Computed values

Q: What does r²SCAN give for O at the Σ17 (530)[001] symmetric tilt grain boundary in bcc Mo (one solute atom per 0.87 nm²) (remark: not checked against measurements)?
A: The segregation energy to the free surface from an interstitial site in bulk molybdenum, solute left where cleavage leaves it (negative if bound) is -4.31 eV.

Task: estimate the r²SCAN result for N at the coincidence interface of Mo(110) with N-terminated wurtzite AlN(000-1) (one solute atom per 0.84 nm², matched at 6:5 surface cells, rotated by 19.5°, AlN strained by 1.4% and -0.6%) (remark: not checked against measurements; an idealized interface, with no sites tried inside the AlN; includes a transfer of charge that parted faces wouldn't have).
Answer: bulk-to-free-surface segregation energy of an interstitial solute, bulk Mo to AlN fracture surface (negative ⇒ segregation favoured) -0.67 eV